| compound | symmetry | system | functional | remark | result |
|---|---|---|---|---|---|
| In-Zn-O in the amorphous phase (In:Zn at. ratio 1:5) | - | O atom (neighbours Zn at 1.88 Å (which has 4 O), Zn at 2.00 Å (4 O), In at 2.03 Å (5 O); 2.5 Å from the defect) at interstitial H (charge -1; as H on metal; nearest metals Zn at 1.7 Å, Zn at 1.7 Å, Zn at 2.1 Å, Zn at 2.6 Å and In at 3.1 Å) | r2SCAN ΔSCF | not checked against measurements; a learned potential made the glass; usually not the lowest form at this charge; without the cell's charged background, about 0.2 eV higher per unit of positive charge | ΔEB(O 1s) with respect to the pristine-film O average -0.97 eV |
| Ta2N (tantalum heminitride) | P-31m | added Si atom, kick-out configuration on an N site | r²SCAN | - | partial charge on silicon from Bader analysis -1.07 e; Si site moment, m(Si) 0 Bohr magnetons; trace of the relaxation volume tensor 16.7 Å^3; nearest Si–Ta separation 2.33 Å; nearest Si–N separation 2.69 Å |
| the reaction SiH2I2* → SiH2I* + I* on Ni/Si-terminated NiSi(111) precovered with 1.9 acac per nm² | - | 1.54 nm² cell, acac: acetylacetonate | harmonic transition-state theory on r2SCAN+rVV10//rev-vdW-DF2 | the same calculation in rev-vdW-DF2 missed its lab check on clean surfaces' barriers; no saddle was found on the path | 200 °C forward rate constant, log10(k/s⁻¹) 12.4; 300 °C forward rate constant, log10(k/s⁻¹) 12.6; 400 °C forward rate constant, log10(k/s⁻¹) 12.8; log₁₀(k_−1/s⁻¹), reverse step, per site with θ = 1 for each reacting adsorbate, T = 300 °C -1.1 |
| amorphous In-Ga-Zn-O (In:Ga:Zn = 3:1:1) | - | In atom (bonded to 5 O at 2.04 to 2.21 Å), pristine, quenched model 6 | HSE06 on r2SCAN geometries | such values missed their lab check, which had only other elements; a learned potential made the glass | ¹¹⁵In quadrupolar coupling constant C_Q 162 MHz |
| α-Ga2O3 (R-3c) with Ti on 1.56% of the Ga sites (6.5×10²⁰ cm⁻³) | - | periodic array of neutral dopants, at the undoped r2SCAN lattice, site symmetry 1, no spin-orbit coupling | r²SCAN | not checked against measurements; another form is close in energy, and other methods may prefer it; dopant states pin the Fermi level, so the carrier count is an estimate | v_doped/v_undoped (conduction band velocity, supercell folding corrected, at the filling level for one electron per dopant) 0.98; unfolded conduction-band spectral weight at the Fermi level expected for one electron per dopant 97 %; contribution of titanium orbitals to the conduction band at the hypothetical Fermi surface for one electron per dopant 0.9 %; CB weight on replaced host atom (undoped, at EF for n = N_dopant) 0.8 % |
| vacant O site in amorphous In–Zn oxide (In:Zn = 1:2) | - | 26 sampled electron trap sites, EF at the CBM | DD-PBE0 | a learned potential made the glass; not checked against measurements | proportion of sites with a stable charge of +2 42 % |
| a regular Hf-O bond near the interface of HfO2 on GaAs(110) | - | 1.8 Å into the amorphous HfO2 from interface 1, the upper (110) face of GaAs against HfO2, total charge 0, reaction: Hf-O + H2 → Hf-H + H-O | r2SCAN + transition-state theory with a kT/h prefactor | one path at one site in one model; the reactants have a lower arrangement; not checked against measurements | order of magnitude, log10(k/s⁻¹), of the forward rate with zero-point vibrational energy correction at 125 °C 1.1; order of magnitude, log10(k/s⁻¹), of the forward rate with zero-point vibrational energy correction at 400 °C 6.1 |
| vacuum-separated HfO2 (111) slab containing 6 cation planes and constructed from the non-centrosymmetric orthorhombic structure (space group Pca2_1) | - | Si-doped in the outermost cation plane of the negative polar face, 1 Hf replaced per 1×2 cell of 90 Å², 2 H⁺ per cell added to that face and 2 OH⁻ to the positive face, polar axis c | PBEsol on r2SCAN+rVV10 geometries | not checked against measurements | silicon doping energy ΔE for film + SiO2 (α-cristobalite) → doped film + HfO2 (monoclinic) 0.796 eV per Si |
| ZrSiO4 | I41/amd | vacancy of Zr, net spin 2 μB at charge +2 and 1 μB at charge +1 | r2SCAN + one-dimensional multiphonon theory with HSE06 coupling | the spin is unsure; from an extrapolated curve; depends on where the coupling is taken; such values missed their lab check badly, and real capture can be far faster | direct nonradiative multiphonon hole capture cross section at T = 300 K, initial charge state +1 2e-20 cm² |
| the aqueous cleavage of the Sc-N bond of ScCl2(H2O)-NHSc(OH)2(H2O) (a cluster model of ScN) by HF2⁻ | - | 3 further explicit waters, etchant at 1 mol/L, a path on which the metal first binds the new group | LC-ωPBE-D3(BJ)/SMD//B3LYP-D4 | this method missed its lab check; rough, as its top isn't a saddle; the metal has fewer neighbors than in many solids, so may react far more easily than its film; the metal may hold too few waters; ωB97M-V's barriers on metals are below measured ones; forms with a further bridge, which can be much lower, were left out | effective activation Gibbs energy at 25 °C (maximum rise above the lowest preceding minimum, reactants included) 57.6 kJ/mol; base-10 logarithm of the per-bond Eyring rate in s⁻¹ at 25 °C and an etchant concentration of 1 mol L⁻¹ 2.7 |
| diffusion of the pair of substitutional Zn and a vacancy on Si sites in bulk C11b MoSi2 | - | - | RPBE | not checked against measurements | migration energy 0.58 eV |
| α-cristobalite SiO2(101) with 4.9 single silanols per nm² | - | etch step (*O)SiF3 + FNO(g) → *ONO + SiF4(g) (FNO breaking the last Si-O back bond; once the site has reacted with 2 HF), 1.63 nm² cell | HSE06-D3(BJ)//r2SCAN+rVV10 | not checked against measurements | reactant adsorption energy (negative if bound) -0.43 eV; energy of the separated products relative to the separated reactants 0.04 eV; adsorbed product complex energy with respect to the isolated reactants -0.18 eV; energy required to desorb the volatile reaction product 0.22 eV |
| amorphous In-Ga-Zn oxide (In:Ga:Zn = 4:1:1) | - | O atom (bonded to 2 In and 2 Ga at 1.84 to 2.48 Å), defect-free, quenched sample 7 | r²SCAN | such values missed their lab check; a learned potential made the glass | ¹⁷O quadrupolar coupling constant C_Q -3.80 MHz; asymmetry parameter of the nuclear quadrupole interaction 0.50 |
| amorphous In-Ga-Zn-O (In:Ga:Zn = 1:4:1) | - | O atom (bonded to 3 Ga; 2.32 Å from the defect) at interstitial H (charge +1; as a hydroxyl; nearest metals Ga at 2.4 Å, Ga at 2.4 Å, Ga at 2.7 Å, In at 3.1 Å and Ga at 3.1 Å) | LAK on r2SCAN geometries | such values missed their lab check; a learned potential made the glass | ¹⁷O quadrupolar coupling constant C_Q 4.21 MHz |
| m-zirconium oxide | - | fluorine dopant on an oxygen site paired with an yttrium dopant on a zirconium site, lowest-energy structure taken separately for each charge | HSE06 | the supercell may bias an open shell's anisotropy; unreliable, as a carrier is only weakly bound; not checked against measurements | (0/-1) charge transition level above the VBM at -1.5% hydrostatic volume change 5.258 eV; (0/-1) charge transition level above the VBM at +1.5% hydrostatic volume change 5.186 eV; (0/-1) charge transition level above the VBM at -2% biaxial strain in the (001) plane 5.361 eV; (0/-1) charge transition level above the VBM at +2% biaxial strain in the (001) plane 5.117 eV; ε(0/-1) − E_VBM under [100] uniaxial stress at -1% strain 5.264 eV; ε(0/-1) − E_VBM under [100] uniaxial stress at +1% strain 5.163 eV |
| bare GaP(110) | - | etch step (*P)2(*PH)GaF → the surface without it + GaF(g) (GaF leaving; once the site has reacted with 1 HF), 1.25 nm² cell | HSE06-D3(BJ)//r2SCAN+rVV10 | not checked against measurements | reaction energy including product desorption 3.25 eV; reaction energy of the product desorption step 1.22 eV |